Simulation summary

deprotonation of [NbOCl(OH)₂(H₂O)₂] to [NbOCl(OH)₃(H₂O)]⁻ and H⁺ in aqueous solution by PBE0-D3(BJ)/SMD//B3LYP-D4 with 12 explicit outer waters (remark: the same calculation in ωB97M-V/SMD missed its lab check; the method's mean absolute error on like measurements is 2.2 log units) -> pKa (25 °C) 1.2
amorphous mixed oxide of indium, gallium and zinc in the atomic proportions 1:1:2, Zn atom (neighbours O at 1.96, 1.98, 2.03 and 2.03 Å; nearest metal Zn at 3.08 Å; 2.02 Å from the defect) at an O vacancy (charge +1; the missing O was bonded to 2 Ga and 1 Zn; nearest metals Ga at 1.5 Å, Ga at 1.8 Å, Zn at 2.0 Å, In at 3.2 Å and Zn at 3.2 Å) by r²SCAN (remark: not checked against measurements; a learned potential made the glass; the structure isn't a minimum in HSE06; the isotropic part lacks core polarization; this form is never the stable one in HSE06) -> ⁶⁷Zn isotropic hf coupling -15.8 MHz, principal value of A(⁶⁷Zn) with the smallest magnitude -12.6 MHz, ⁶⁷Zn hyperfine coupling A_yy (intermediate-magnitude principal value) -16.7 MHz, largest-magnitude ⁶⁷Zn A-tensor principal component -18.0 MHz
zinc-blende GaAs [F-43m], vacancy of As, net spin 0 μB at charge +1 and 1 μB at charge 0 by DD-r2SCAN + one-dimensional multiphonon theory with HSE06 coupling (remark: one charge is never the lowest (negative U); such values missed their lab check badly, and real capture can be far faster) -> electron capture cross-section σ_n at 300 K via direct multiphonon emission, defect charge q = +1 before capture 1.3e-14 cm², direct NMP hole capture cross section, 300 K, charge state 0 5.5e-20 cm²
the reaction Ru(cod)* → Ru* + cod* on Ru(0001), cod: 1,5-cyclooctadiene by optB88-vdW//rev-vdW-DF2 (remark: this method puts whole depositions too far uphill) -> reaction energy relative to isolated adsorbed species, without coadsorbate interactions 0.10 eV